H at an interstitial site near the interface between (001)-oriented silicon and its SiO₂ overlayer in model 2, 1.1 Å into Si from interface 1, 2 Si bonds at q = +1, 1 Si bonds at q = -1 by HSE06 (remark: one site in one model; a metastable level; includes a wider rearrangement of the stack; this method missed its lab check) => E_t − E_v (+1/0), Si 0.87 eV, E_CBM(Si) − ε(+1/0) 0.25 eV, +1/0 CTL referenced to the VBM of amorphous SiO₂ 4.64 eV, thermodynamic transition level (+1/0), energy below the conduction band minimum of amorphous SiO₂ 2.83 eV
ZrN [Fm3̄m, no. 225], V_N–O complex, oxygen with 6 Zr in its first coordination shell by r2SCAN+rVV10 on rescaled r2SCAN geometries (remark: not checked against measurements) => binding energy E_b between the vacancy and the O interstitial (zero-point vibrations omitted, positive if binding is favourable) 4.09 eV, vacancy trap binding energy for the oxygen interstitial (attraction positive, r2SCAN ZPVE included) 4.15 eV
polar orthorhombic (Pca21) Hf0.5Zr0.5O2 with Si on 3.12% of the cation sites and Ce on 3.12% of the cation sites, stress-free, one quasi-random Hf15Zr15SiCeO64 cell by r2SCAN+rVV10 => mean strain-clamped static permittivity, electronic plus ionic 23.5, κ along the long axis a (static, fixed strain) 20.6, static relative permittivity ε_r along the b axis at constant strain 24.8, ε_c at fixed strain (static, polar axis) 25.2
the gas-phase dissociative ionization e⁻ + BMe2(NiPr2) → BMe(NiPr2)⁺ + CH3 + 2 e⁻ by B2GP-PLYP-D3(BJ)//ωB97X-D3(BJ) (remark: not checked against measurements) => thermochemical threshold E_th(0 K) 9.27 eV
Ga substituting for Ta in amorphous Ni₅₀Ta₅₀, averaged over the different sites by r²SCAN (remark: not checked against measurements; a learned potential made the glass; only 2 sites gave a value) => substitutional formation energy referenced to bulk Ga and bulk Ta -0.64 eV
Zn2/Ag(111), most stable isomer lying flat on the surface by r2SCAN+rVV10 => smallest Zn-Zn separation within the cluster 2.63 Å, shortest bond length to surface Ag 2.62 Å, cluster net charge from Bader analysis 0.30 e, sum of the Hirshfeld spin moments of the cluster atoms 0.0 μB, cluster/support interaction energy with the isolated cluster kept at its adsorbed geometry (positive for attraction) 2.27 eV
MgO, Mg-site Na complexed with O-site F, charge 0, atom: O with 5 Mg at 2.00 to 2.09 Å and 1 Na at 2.19 Å, 2.2 Å from the defect by PBEsol ΔSCF on r2SCAN geometries (remark: such values missed their lab check) => O 1s core-level binding energy shift from the defect-free crystal -0.45 eV
CH₃/Si(111) at 1 ML coverage (one CH₃ on every topmost Si), etch step (*Si)3Si(CH3) + HCl(g) → (*Si)3SiCl + CH4(g) (HCl replacing CH3), simulation cell of 1.15 nm² by r2SCAN+rVV10 (remark: so low a frequency is only rough) => transition-state imaginary frequency ν‡ (lower limit) 96 cm⁻¹
amorphous Ga-Zn oxide (Ga:Zn = 5:1), O atom (bonded to 3 Ga; 3.14 Å from the defect) at interstitial H (charge +1; as a hydroxyl; nearest metals Ga at 2.3 Å, Ga at 2.8 Å, Ga at 2.9 Å, Zn at 2.9 Å and Ga at 3.1 Å) by r²SCAN (remark: such values missed their lab check; a learned potential made the glass) => ¹⁷O C_Q 5.24 MHz, η_Q 0.26
VC [Fm-3m], B trapped at a vacancy of C, B next to 6 V, including the vacancy's formation, B taken from B2H6 with release of H2, removed C referred to the pure element by r²SCAN (remark: not checked against measurements; run without spin, though r2SCAN would give the crystal moments) => solution energy E_sol excluding zero-point energy 0.35 eV, E_sol (with ZPE) 0.03 eV
β-phase Ga₂O₃(010), clean and reconstructed, recoil ejection of O from the surface, O on top of the slab, bound to the surface by 2 O-Ga bonds, kicked 50° off the outward normal along a random unobstructed azimuth, 1.37 nm² lateral cell, 0 K by r2SCAN molecular dynamics (remark: not checked against measurements) => estimated residual outward kinetic energy of O after escape, for a recoil energy of 9.368 eV 0.08 eV, estimated residual outward kinetic energy of O after escape, for a recoil energy of 10.28 eV 0.54 eV, estimated residual outward kinetic energy of O after escape, for a recoil energy of 14.25 eV 2.43 eV
gas-phase dissociative electron attachment e⁻ + Cu(allyl)2 → Cu(allyl)⁻ + allyl by r2SCAN-D4//ωB97X-D3(BJ) (remark: not checked against measurements) => thermochemical threshold E_th(0 K) 1.01 eV
bromine-modified β-Si₃N₄(101̄0), obtained from the clean surface by replacing 4.5 N/nm² with 3 Br apiece, surface area of 1.32 nm² per cell by r2SCAN+rVV10 (remark: a rebuilt layer, which a real surface needn't reach) => mean QTAIM (Bader) atomic charge of added Br bonded to 1 Si -0.71 e, mean Br-Si bond length for added Br bonded to 1 Si 2.200 Å
clean W(110), ordered monolayer of the thiol C11H25NS (R-SH → RS* + ½ H2, R = 11-aminoundecyl), Γ = 4.72 molecules nm⁻², 1/cell by rev-vdW-DF2 (remark: not checked against measurements) => reaction energy per molecule relative to the uncoated surface and gas-phase molecules (negative = favorable) -3.31 eV, area-normalized reaction energy with respect to the uncoated substrate and the vapor (negative values favorable) -15.6 eV/nm², work function of the bare surface 5.07 eV
amorphous InGaZnO_x (In/Ga/Zn molar ratio 2/3/1), O atom (bonded to 1 In, 2 Ga and 1 Zn at 1.89 to 2.19 Å), no defects, quench #5 by r2SCAN with semicore states (remark: such values missed their lab check; a learned potential made the glass) => ¹⁷O C_Q 4.32 MHz
reaction Ir(EtCp)(CO)2* + O* → Ir(EtCp)(CO)* + CO2* on Ir(111) precovered with 7.4 O per nm², in-plane cell area 1.61 nm² by r2SCAN+rVV10//rev-vdW-DF2 (remark: the same calculation in rev-vdW-DF2 missed its lab check on clean surfaces' barriers) => ΔE‡ from the separately adsorbed reactants 1.87 eV
Rh(CH₂CHCH₂)(CO)* on Si-terminated RhSi(011) (MnP prototype, b < a < c) at a preadsorbed Si coverage of 15.2 nm⁻², in-plane cell area 1.58 nm² by rev-vdW-DF2 (remark: this method missed its lab check on clean surfaces; the clean surface was searched harder than the layer) => change in adsorption energy relative to the clean surface (positive = weaker binding) 0.31 eV
ZnInGaO4 [R3m], Sr on Zn's site, ordered model, neutral, 1e20 defects/cm³, averaged over directions by HSE06 (partly with r2SCAN force constants) + T-matrix and Boltzmann transport (remark: the same calculation in r2SCAN missed its lab check; the real, disordered material conducts heat much less well) => κ_ph at 300 K for a 20 nm phonon-boundary scattering length 5.01 W/m-K, κ_ph at 300 K for a 100 nm phonon-boundary scattering length 7.87 W/m-K, κ_ph at 300 K for a 1000 nm phonon-boundary scattering length 11.8 W/m-K
wurtzite GaN [P63mc], Ag on Ga's site, charge -1, spin 1/2, about C3v symmetry, nucleus: Ga with 4 N at 1.88 to 1.96 Å, 3.87 Å from the atom with the most spin, mean of 6 alike by DD-PBE0 on HSE06 geometries (remark: the isotropic part lacks core polarization) => isotropic hyperfine parameter a(⁶⁹Ga) -6.91 MHz, dipolar hyperfine coupling T(⁶⁹Ga) (A∥ = A_iso + 2T) 0.32 MHz
alpha-Al₂O₃, Al vacancy complexed with Al-site Hf, charge +1, spin 3/2, about C1 symmetry, nucleus: O with 4 Al at 1.85 to 2.09 Å, 2.31 Å from the atom with the most spin by r2SCAN on HSE06 geometries (remark: the ground state is unsure) => ¹⁷O quadrupole coupling constant 3.37 MHz, spin-up minus spin-down electron count in the atom's Voronoi cell 0.144 electrons
amorphous Ga-Zn oxide (Ga:Zn = 1:2), O atom (bonded to 3 Zn; 3.20 Å from the defect) at an O vacancy holding one H (charge -1; as H on metal; the missing O was bonded to 1 Ga and 3 Zn; nearest metals Zn at 1.7 Å, Ga at 1.9 Å, Zn at 1.9 Å, Zn at 2.0 Å and Zn at 3.5 Å) by r²SCAN (remark: such values missed their lab check; a learned potential made the glass; it may ionize in a larger cell; metals trap two of the electrons, and in HSE06 such forms are almost never as stable as charge +1) => ¹⁷O C_Q 4.39 MHz, η_Q 0.13
amorphous InGaZnO_x (In/Ga/Zn molar ratio 3/1/1), 15 non-hydroxyl O atoms (those within 4 Å of the defect) at an O vacancy holding two H (charge +2; as one H on metal and a hydroxyl; the missing O was bonded to 4 In; nearest metals In at 2.1 Å, In at 2.5 Å, In at 2.6 Å, In at 3.1 Å and In at 3.7 Å) by r²SCAN (remark: not checked against measurements; a learned potential made the glass; without the cell's charged background, about 0.2 eV higher per unit of positive charge) => average initial-state O 1s BE shift vs. the same atoms in the defect-free cell 0.00 eV
low-cristobalite SiO₂(101) with 4.9 single silanol groups per nm², then 0.6 HCl per nm² added, recoil ejection of SiCl from the surface, SiCl with 3 Si-O bonds to the surface given 41.5 eV of translational energy straight out along the normal, its Si starting 3.51 Å under the highest atom, single run in a 1.63 nm² cell at 0 K by r2SCAN molecular dynamics => largest substrate-atom displacement u_max at the instant the emitted SiCl gets clear 1.57 Å
fluorinated m-HfO₂(1̄11) slab with 18.3 F atoms per nm² of surface, C atom (bonded to 3 H and Si; one of 3 alike) of intact adsorbed SiMe3(OMe), 0.76 nm⁻² coverage by PBEsol ΔSCF on r2SCAN+rVV10 geometries (remark: its lab check passed, but had no case like this; the surface is metastable, as it has a lower form; a bond of the surface opens) => BE(C 1s) relative to E_vac of the surface prior to adsorption (single-line experimental calibration) 290.82 eV